Simulation summary

alpha-cristobalite SiO2 (101) surface carrying 4.9 × 10¹⁴ single silanols/cm², band of the O-H stretch of weakly hydrogen-bonded OH bonded to Si (the lower in wavenumber of 2 such; one mode per cell) at the reacting site after the step O-H* + MoCl5 → O-MoCl4* + HCl, slab model with a cell area of 1.6 nm² by PBEsol (remark: not checked against measurements; the product may have lower forms) → IIR per cell (E ⊥ surface) 220 km/mol